Calculated properties

Formula  Space group  Functional  Remark  Electron effective mass [m_0]
Pb5 S1 Te4  #166  PBEsol  -  0.12
Cd1 Se3 Te1 Zn3  #25  r²SCAN  -  0.11
Al6 As2 P3 Sb1  #8  r²SCAN+D3(BJ)-ATM  doubtful  0.32
Cd1 S7 Zn6  #160  PBEsol  -  0.17
Zn2SeTe  P3m1  PBEsol  -  0.09
Cs1 Na2 S3 Sb1 Se1  #8  r²SCAN  -  0.99
Al2 Ga1 P2 Sb1  #119  LDA  -  0.34
Al2 Mn1 V1  #216  HISS  -  0.62
Hf2 S1 Se5 Sn1  #156  HSE06+D3(BJ)  -  0.41
Li3ClIBr  Cc  PBEsol+D3  -  0.39
C1 F1 K1 O3 Sr1  #187  PBEsol  -  0.60
Ga4 S4 Se1 Te1  #44  PBEsol  -  0.41
Al1 Br6 Rh1  #5  vdW-DF3-opt2  doubtful  2.46
B6 Ga2 N5 P3  #156  r²SCAN  -  0.38
La4N2Te3  C2/c  r²SCAN+SOC  -  0.87
La2 O4 Zn1  #139  PBEsol  -  0.32
Hg2 Pb4 S3 Se2 Te1  #5  r²SCAN  -  0.38
Mg5Sn3Se8  R-3m  r²SCAN+rVV10  -  0.23
K2BaSnI6  R3  mTASK  -  1.01
Ag2 F6 Hg1 Mg1  #148  rev-vdW-DF2  -  0.45
Be1 Ca1 O4 Zn2  #121  PBEsol  -  0.30
Mg2Zn3Se3Te2  R3m  r²SCAN  -  0.16
Pb8 S1 Se3 Te4  #166  r²SCAN  -  0.16
MgLu2O4  Cmce  optB88-vdW  -  0.37